DFT results

Q: What does r2SCAN give for Ca2Mg3Pt2Ga (#8)?
A: The (ρλ)_max (worst transport axis) is 37.5 ×10⁻¹⁶ Ω m².

Task: estimate the r2SCAN result for Mg6Pt5Au (Cmmm).
Answer: (ρλ)_max (worst transport axis) 15.1 ×10⁻¹⁶ Ω m²

Q: What does r2SCAN give for Ce2YN3 (Immm)?
A: The (ρλ)_max (worst transport axis) is 22.0 ×10⁻¹⁶ Ω m² and the current spin polarisation P is -46 %.

Q: What does r2SCAN give for Ti3NbIr2 (Cmmm)?
A: The (ρλ)_max (worst transport axis) is 25.7 ×10⁻¹⁶ Ω m².

Q: What does r2SCAN give for YAuGa3 (#107)?
A: The (ρλ)_max (worst transport axis) is 59.2 ×10⁻¹⁶ Ω m².

Q: What does r2SCAN give for CaRh2Al9 (P6/mmm)?
A: The (ρλ)_max (worst transport axis) is 37.0 ×10⁻¹⁶ Ω m².

Task: estimate the r2SCAN result for ScSn (#141).
Answer: (ρλ)_max (worst transport axis) 36.8 ×10⁻¹⁶ Ω m²

Task: estimate the r2SCAN result for SrZn12 (I4/mmm).
Answer: (ρλ)_max (worst transport axis) 17.9 ×10⁻¹⁶ Ω m²

Task: estimate the r2SCAN result for Hf4CNS2 (#164).
Answer: (ρλ)_max (worst transport axis) 29.0 ×10⁻¹⁶ Ω m²

Q: What does r2SCAN give for CeCoCd (Cmcm)?
A: The (ρλ)_max (worst transport axis) is 105 ×10⁻¹⁶ Ω m².

Q: What does r2SCAN give for La2ZnSn2 (C2/m)?
A: The (ρλ)_max (worst transport axis) is 109 ×10⁻¹⁶ Ω m².

Task: estimate the r2SCAN result for La2Rh3AuGa4 (#115).
Answer: (ρλ)_max (worst transport axis) 32.1 ×10⁻¹⁶ Ω m²

Q: What does r2SCAN give for Zr2Co12P7 (#174)?
A: The (ρλ)_max (worst transport axis) is 102 ×10⁻¹⁶ Ω m² and the current spin polarisation P is 48 %.

Q: What does r2SCAN give for ordered Ba0.5Sr0.5Pd (#26)?
A: The (ρλ)_max (worst transport axis) is 188 ×10⁻¹⁶ Ω m².

Task: estimate the r²SCAN+rVV10 result for BaBiAs (#11).
Answer: (ρλ)_max (worst transport axis) 243 ×10⁻¹⁶ Ω m²

Q: What does r2SCAN give for V9Cr3B8 (#10)?
A: The (ρλ)_max (worst transport axis) is 26.4 ×10⁻¹⁶ Ω m² and the current spin polarisation P is -31 %.

Q: What does r2SCAN give for La2CuAl3 (P63/mmc)?
A: The (ρλ)_max (worst transport axis) is 26.9 ×10⁻¹⁶ Ω m².

Q: What does r2SCAN give for SrRh2GaSi (#129)?
A: The (ρλ)_max (worst transport axis) is 24.5 ×10⁻¹⁶ Ω m².

Q: What does r2SCAN give for Sc11Ag4Zn9 (Cmmm)?
A: The (ρλ)_max (worst transport axis) is 23.1 ×10⁻¹⁶ Ω m².

Task: estimate the r2SCAN result for Mn4FeGa (#12).
Answer: (ρλ)_max (worst transport axis) 115 ×10⁻¹⁶ Ω m²

Task: estimate the r2SCAN result for MoCrCo (#74).
Answer: (ρλ)_max (worst transport axis) 15.7 ×10⁻¹⁶ Ω m²

Task: estimate the r2SCAN result for La2AgZn4Al3 (#115).
Answer: (ρλ)_max (worst transport axis) 21.3 ×10⁻¹⁶ Ω m²

Q: What does r2SCAN give for HfZrPt6 (P63/mmc)?
A: The (ρλ)_max (worst transport axis) is 84.9 ×10⁻¹⁶ Ω m².

Task: estimate the r2SCAN result for Sc4Ru5In (#123).
Answer: (ρλ)_max (worst transport axis) 16.7 ×10⁻¹⁶ Ω m²